formula & space group & system & theory & result \\
\hline
HfZrO4 & Pc & F on O's site next to Si on Hf's site, polar orthorhombic phase, Hf and Zr in alternate (001) planes, charge +1, at a 3-fold site of O, C1 symmetry & PBEsol at r²SCAN's lattice & average Si–O bond length over 3 bonds to the defect Si 1.641 Å; fluorine–hafnium bond distance in the defect center 2.072 Å \\
monoclinic ZrO2 & P21/c & Si on Zr's site, charge -1, C1 symmetry & HSE06 at r²SCAN's lattice & average Si–O bond length over 3 bonds to the defect Si 1.668 Å \\
cubic yttrium(III) oxide & - & Si replacing Y next to an O vacancy defect, charge state +1, C1 symmetry & PBEsol at r²SCAN's lattice & average Si–O bond length over 3 bonds to the defect Si 1.752 Å \\
hafnium orthosilicate & I4$_{1}$/amd & Si-on-Hf antisite next to Y replacing Hf, charge state -2, C1 symmetry & RPBE at r²SCAN's lattice & average Si–O bond length over 3 bonds to the defect Si 1.769 Å \\